Crystal; Space group; Functional; Remark; E_form [eV atom⁻¹]; lab value
HgRhF6; No. 148; N12; doubtful: it includes the strain energy of another functional's geometry; -1.53; -
Sc2NbSiO7; No. 8; TPSS; doubtful: it includes the strain energy of another functional's geometry; -2.97; -
zinc fluoride; No. 166; rev-vdW-DF2; -; -2.32; ZnF2 (P42/mnm): formation enthalpy -736.4 kJ/mol, or -2.544 eV/atom (298 K)
Y2SiTe; No. 141; SCAN+rVV10; doubtful: it includes the strain energy of another functional's geometry; -1.22; -
CoIn4; Pm-3m; DFT-LDA; doubtful: it includes the strain energy of another functional's geometry; 0.07; -
NaAcTe2; P63/mmc; PET-MAD-S 1.6 (machine-learned potential); -; -1.58; -
Ca3Ag; P-6m2; GGA-PBEsol; -; -0.06; -
Cu2HgGeTeS2Se; Cm; PET-MAD-S 1.6 (machine-learned potential); -; -0.29; -
H4SnAs2F2; No. 12; r2SCAN+D3(BJ); -; -0.61; -
BeCu2SiS4; No. 121; HSE; -; -0.71; -
Sr3SeTe2; No. 71; PET-OMat-S (machine-learned potential); -; -1.84; -
TlPSSe2; No. 71; r²SCAN; -; -0.32; -